First-principles data

BiSnGeO5 (P1)
functional: r2SCAN+rVV10
density: 7.94 g/cm³
energy above competing phases: 78 meV/atom
cohesive energy: 4.70 eV/atom

AlBO3 (C2/c), (30-1) facet
functional: r²SCAN
surface energy: 1.3 J/m²

YZnGaO4 (C2/m)
functional: r²SCAN
net moment: 0.0 μB per atom

Ba2Mn3CuGe4 (P4/nmm)
functional: r²SCAN
largest atomic moment: 3.93 μB
magnetisation: 0.00 T
size of the spin polarisation at Fermi level: 0.00 %
lead of parallel spins over the best other order: -103 meV per magnetic atom